r2SCAN run on AlRhRuNb (P4mm, #99) finished: formation energy from the elements = -0.69 eV/atom
r2SCAN run on ordered SnSi1.5Ge0.5C2 (I-4m2, #119) finished: lowest zone-centre optic mode frequency (negative when imaginary) = 97.61 cm-1
PBEsol run on Al8Si (I4/mmm, #139) finished: bulk modulus = 83 GPa
PBEsol run on Ni5V (P4/mmm, #123) (remark: without LO-TO splitting) finished: highest Γ-point phonon frequency = 300 cm-1
r2SCAN run on Zr2MoTiSi4 (Pm) finished: volumetric mass density = 5.694 g/cm^3, mean NN distance = 2.526 Å, unit-cell parameter a = 5.133 Å, lattice parameter b = 3.726 Å, lattice parameter c = 6.692 Å, conventional unit cell angle β = 92.06 degrees
PBEsol run on NiNb (Pmma, #51) finished: cell volume per atom = 13.8 Å³/atom
HSE06 run on Mn2IrGe (P4/mmm) finished: formation energy from the elements = -0.27 eV/atom
PBEsol run on Ni2CuPt3Nb6 (C2/m, #12), at 5 GPa finished: cell volume per atom = 14.7 Å³/atom
r2SCAN+rVV10 run on TiO2 (Pmmn) finished: computed bandgap = 3.45 eV [expt.: TiO2 (anatase, I41/amd): band gap = 3.23 eV]
PET-MAD-S 1.6 (machine-learned potential) run on Zn2SrAs2 (I4/mmm, #139) finished: cell volume per atom = 21.7 Å³/atom
LDA run on ZrLi2K2Te4 (C222, #21) finished: formation energy from the elements = -1.01 eV/atom
PBEsol run on Al2WO6 (P-31m), -3.6% biaxial strain in the (0001) plane finished: computed minimum direct energy gap = 3.069 eV
r2SCANh run on ordered CdS0.4Se0.6 (R3m, #160), (0001) in-plane biaxial strain of -1% finished: computed minimum direct energy gap = 1.581 eV
HSE06 run on CoMoCu (P4/nmm) finished: near-Fermi-level density of states (DOS, window half-width ≈ 0.2 eV) = 0.320 states/eV per atom
HSE06 run on HfCuInSe3 (Cmcm, #63) finished: computed minimum direct energy gap = 0.714 eV, orientationally averaged effective hole mass (harmonic average) = 0.229 m_0
HSE06 run on Zr3SSeTe4 (P3m1) (remark: doubtful: it includes the strain energy of another functional's geometry) finished: formation energy from the elements = -1.24 eV/atom